{"formula": "ZrN", "sg": "Fm3̄m", "case": "suspended (100)-oriented film, 0.23 nm in thickness,, 1-atom-thick layer", "xc": "PBEsol on rescaled r2SCAN geometries", "remark": "this method missed its lab check on elements' work functions", "Φ [eV]": 3.82}
{"formula": "pseudomorphic aluminum on iridium (100)", "case": "3-ML overlayer", "xc": "r2SCAN+rVV10", "electron work function [eV]": 4.35, "nearest-neighbour distance between first-layer atoms and substrate Ir atoms [Å]": 2.58, "Bader charge per atom in the first layer [e]": 1.52, "magnitude of the Hirshfeld spin moment per top-layer atom [μ_B]": 0.00}
{"formula": "an adlayer of CH3C on Si-terminated C49-TiSi2(021) (axes a < c < b)", "case": "1.36 nm² cell", "xc": "rev-vdW-DF2", "remark": "the surface itself rearranges", "work function at a coverage of 8.8 per nm² [eV]": 3.56, "average Bader charge per adsorbate at a coverage of 8.8 nm⁻² [e]": -1.60, "work function at a coverage of 11.1 per nm² [eV]": 3.24, "average Bader charge per adsorbate at a coverage of 11.1 nm⁻² [e]": -1.67}
{"formula": "Ir", "sg": "Fm3̄m", "case": "freestanding [111]-oriented nanowire, 0.57 nm in diameter,, 12 atoms/cell", "xc": "PBEsol on rescaled r2SCAN geometries", "remark": "this method missed its lab check on elements' work functions", "Φ [eV]": 5.13}
{"formula": "atomic F adlayer on Si-terminated TiSi(210) (b < c < a)", "case": "0.97 nm² of surface per periodic cell", "xc": "rev-vdW-DF2", "remark": "the surface itself rearranges; lies above a mixture of thinner and denser layers in rev-vdW-DF2", "work function at a coverage of 14.4 per nm² [eV]": 5.43, "average Bader charge per adsorbate at a coverage of 14.4 nm⁻² [e]": -0.82}
{"formula": "adlayer of dmap on Al-terminated θ-CuAl2(001)", "case": "1.46 nm² cell, dmap: 1-dimethylamino-2-propoxide", "xc": "rev-vdW-DF2", "work function at a coverage of 0.7 per nm² [eV]": 2.97, "average Bader charge per adsorbate at a coverage of 0.7 nm⁻² [e]": -1.05, "work function at a coverage of 1.4 per nm² [eV]": 2.22, "average Bader charge per adsorbate at a coverage of 1.4 nm⁻² [e]": -1.09, "work function at a coverage of 2.1 per nm² [eV]": 2.09, "average Bader charge per adsorbate at a coverage of 2.1 nm⁻² [e]": -1.06}
{"formula": "an adlayer of Cp on Rh(111)", "case": "1.57 nm² cell", "xc": "rev-vdW-DF2", "remark": "a forced packing, past saturation", "work function at a coverage of 3.8 per nm² [eV]": 3.91, "average Bader charge per adsorbate at a coverage of 3.8 nm⁻² [e]": -0.26}
{"formula": "adlayer of atomic Si on Si-terminated MnP-type RhSi(011) (axes b < a < c)", "case": "1.58 nm² of surface per periodic cell", "xc": "rev-vdW-DF2", "work function at a coverage of 10.1 per nm² [eV]": 4.69, "average Bader charge per adsorbate at a coverage of 10.1 nm⁻² [e]": 0.20, "work function at a coverage of 12.6 per nm² [eV]": 4.66, "average Bader charge per adsorbate at a coverage of 12.6 nm⁻² [e]": 0.14, "work function at a coverage of 15.2 per nm² [eV]": 4.76, "average Bader charge per adsorbate at a coverage of 15.2 nm⁻² [e]": 0.12}
{"formula": "molybdenum (321) surface with adsorbed (CH₃)₃CN", "case": "1.11 nm² of surface per periodic cell", "xc": "rev-vdW-DF2", "work function at a coverage of 0.9 per nm² [eV]": 4.05, "average Bader charge per adsorbate at a coverage of 0.9 nm⁻² [e]": -0.94, "work function at a coverage of 1.8 per nm² [eV]": 3.71, "average Bader charge per adsorbate at a coverage of 1.8 nm⁻² [e]": -0.95, "work function at a coverage of 2.7 per nm² [eV]": 3.61, "average Bader charge per adsorbate at a coverage of 2.7 nm⁻² [e]": -0.91}
{"formula": "Cu", "sg": "Fm3̄m", "case": "suspended (111)-oriented film, 1.86 nm in thickness,, slab of 9 atomic layers, ordered N adlayer (9 atoms/nm²) on the top surface", "xc": "RPBE on rescaled r2SCAN geometries", "remark": "this method missed its lab check on elements' work functions", "mean work function φ (upper and lower surfaces) [eV]": 5.46}
{"formula": "RuSi", "sg": "Pm3̄m", "case": "freestanding [110]-oriented nanowire, 0.55 nm in diameter,, 8 atoms/cell, cell formula Ru₄Si₄", "xc": "r²SCAN", "remark": "this method missed its lab check on elements' work functions; magnetic here, unlike the bulk, perhaps spuriously", "Φ [eV]": 4.42}
{"formula": "NO adlayer on the Al/Ni-terminated NiAl(110) surface", "case": "0.94 nm² of surface per periodic cell", "xc": "rev-vdW-DF2", "work function at a coverage of 1.1 per nm² [eV]": 5.00, "average Bader charge per adsorbate at a coverage of 1.1 nm⁻² [e]": -1.86, "work function at a coverage of 2.1 per nm² [eV]": 5.22, "average Bader charge per adsorbate at a coverage of 2.1 nm⁻² [e]": -1.84, "work function at a coverage of 4.3 per nm² [eV]": 5.82, "average Bader charge per adsorbate at a coverage of 4.3 nm⁻² [e]": -1.77}
{"formula": "clean TiN(100) surface after uptake of 16.8 H atoms/nm²", "case": "simulation cell with a 0.71 nm² cross-section parallel to the surface", "xc": "r2SCAN+rVV10", "remark": "a rebuilt layer, which a real surface needn't reach", "electron work function [eV]": 3.46, "work function shift with respect to the unmodified surface [eV]": 0.65}
{"formula": "an adlayer of tmeda on Ni/Si-terminated NiSi(010) (axes b < a < c)", "case": "1.16 nm² cell, tmeda: tetramethylethylenediamine", "xc": "rev-vdW-DF2", "remark": "a wider cell binds a lone adsorbate more strongly", "work function at a coverage of 0.9 per nm² [eV]": 3.04, "average Bader charge per adsorbate at a coverage of 0.9 nm⁻² [e]": -0.04}
{"formula": "Zn adatom on free-standing graphene with a 21.8° tilt grain boundary of pentagon-heptagon pairs", "case": "adsorption geometry, 96-atom sheet under periodic boundary conditions", "xc": "r2SCAN+rVV10", "adatom-side work function [eV]": 4.47}
{"formula": "Cl-covered Ru(0001) at a coverage of 1.3 Cl atoms/nm², starting from the clean surface", "case": "simulation cell with a 0.76 nm² cross-section parallel to the surface", "xc": "RPBE//r2SCAN+rVV10", "remark": "r2SCAN+rVV10 missed its lab check on level shifts", "electron work function [eV]": 4.76, "work function shift with respect to the unmodified surface [eV]": -0.04}
{"formula": "pseudomorphic Au/TiC(100) with a clean substrate surface", "case": "1 monolayer", "xc": "r2SCAN+rVV10", "electron work function [eV]": 5.46, "nearest-neighbour distance between first-layer atoms and substrate C atoms [Å]": 2.16, "Bader charge per atom in the first layer [e]": -0.17, "magnitude of the Hirshfeld spin moment per top-layer atom [μ_B]": 0.00, "top-layer d-band center, εd − EF [eV]": -3.66}
{"formula": "Al", "sg": "Fm3̄m", "case": "freestanding [110]-oriented nanowire, 0.66 nm in diameter,, 6 atoms/cell", "xc": "r²SCAN", "remark": "this method missed its lab check on elements' work functions", "Φ [eV]": 4.43}
{"formula": "pseudomorphic zinc on iron (100)", "case": "1 monolayer", "xc": "r2SCAN+rVV10", "electron work function [eV]": 4.13, "nearest-neighbour distance between first-layer atoms and substrate Fe atoms [Å]": 2.51, "Bader charge per atom in the first layer [e]": -0.06, "magnitude of the Hirshfeld spin moment per top-layer atom [μ_B]": 0.18}
{"formula": "O-covered W(110) at a coverage of 1.2 O atoms/nm², starting from the clean surface", "case": "simulation cell with a 0.85 nm² cross-section parallel to the surface", "xc": "RPBE//r2SCAN+rVV10", "remark": "r2SCAN+rVV10 missed its lab check on level shifts", "electron work function [eV]": 4.65, "work function shift with respect to the unmodified surface [eV]": 0.01}
{"formula": "nickel adatom layer on the silicon-terminated NiSi₂(111) surface", "case": "1.15 nm² of surface per periodic cell", "xc": "rev-vdW-DF2", "remark": "the surface itself rearranges", "work function at a coverage of 13.0 per nm² [eV]": 5.04, "average Bader charge per adsorbate at a coverage of 13.0 nm⁻² [e]": -0.36, "work function at a coverage of 15.6 per nm² [eV]": 4.96, "average Bader charge per adsorbate at a coverage of 15.6 nm⁻² [e]": -0.31, "work function at a coverage of 16.5 per nm² [eV]": 4.85, "average Bader charge per adsorbate at a coverage of 16.5 nm⁻² [e]": -0.30}
{"formula": "pseudomorphic titanium on molybdenum (100)", "case": "1 monolayer", "xc": "r2SCAN+rVV10", "remark": "the slab's magnetism may be an artefact", "electron work function [eV]": 3.53, "nearest-neighbour distance between first-layer atoms and substrate Mo atoms [Å]": 2.67, "Bader charge per atom in the first layer [e]": 0.86, "magnitude of the Hirshfeld spin moment per top-layer atom [μ_B]": 0.21, "top-layer d-band center, εd − EF [eV]": 0.88}
{"formula": "one Sn adatom on free-standing graphene with an alternating N,O rim-substituted divacancy (4 substituted sites)", "case": "adsorption geometry, 70-atom sheet under periodic boundary conditions", "xc": "r2SCAN+rVV10", "adatom-side work function [eV]": 3.66}
{"formula": "NH₃* adlayer on hexagonal MoSi₂(101̄1) (Si termination)", "case": "1.07 nm² of surface per periodic cell", "xc": "rev-vdW-DF2", "remark": "at best metastable in rev-vdW-DF2", "work function at a coverage of 3.7 per nm² [eV]": 2.44, "average Bader charge per adsorbate at a coverage of 3.7 nm⁻² [e]": -0.08}